{"formula": "V_O in amorphous In-Ga-O (In:Ga = 1:2 at. ratio)", "case": "E_F at the CBM, referenced to ½O2", "xc": "DFT-r2SCAN", "remark": "a learned potential made the glass; not checked against measurements; some of its traps are shallow in r2SCAN, and may ionise in a larger cell", "site-to-site variation (standard deviation) of ΔH_f for the defect with charge 0 [eV]": 0.38}
{"formula": "O vacancy filled by one H in amorphous In-Ga-Zn oxide, In:Ga:Zn atomic ratio 3:1:1", "case": "site average", "xc": "DFT-r2SCAN", "remark": "a learned potential made the glass; not checked against measurements; leaves out levels buried in the valence band, so may be too shallow; some of its traps are shallow in r2SCAN, and may ionise in a larger cell", "filled KS defect level vs. CBM, q = -1 [eV]": -0.11}